When InRbTe (#63) is calculated with r2SCAN+rVV10, the wavelength (dip in reflectance) is 610 nm and the reflectance (dip in reflectance) is 19 %. When C₃H₇NO₇Zn (#19) is calculated with r2SCAN+rVV10, the energy above hull is 222 meV/atom, the cohesive energy is 4.35 eV/atom and the density is 2.09 g/cm³. We ran DFT-r2SCAN on PtSc₆P₂Se₃ (#12) and found that its mean Bader charge (Sc) is 1.67 e, its mean Bader charge (Pt) is -2.00 e, its mean Bader charge (P) is -1.88 e and its mean Bader charge (Se) is -1.42 e. We ran DFT-r2SCAN on Cu₂CaGe₂ (#129) and found that its volume is 17.2 Å³ per atom. When Rh₉MoV₂ (#160) is calculated with DFT-r2SCAN, the mean Bader basin volume (V) is 9.2 Å³, the mean Bader basin volume (Mo) is 12.3 Å³ and the mean Bader basin volume (Rh) is 14.8 Å³. When Ni₆Dy₃Si₂ (#229) is calculated with DFT-r2SCAN, the energy of formation is -0.67 eV per atom. When NbW2 (Fmmm) is calculated with DFT-r2SCAN, the nearest neighbours (W–W) is 2.72 Å and the nearest neighbours (Nb–Nb) is 2.77 Å. We ran DFT-r2SCAN on SnRuMnTa (#216) and found that its bulk over shear modulus is 1.88, its longitudinal sound speed is 5.69 km/s, its transverse sound speed is 3.17 km/s, its mean sound speed is 3.53 km/s, its Debye temperature is 425 K and its minimum lattice thermal conductivity is 1.1 W/(m K).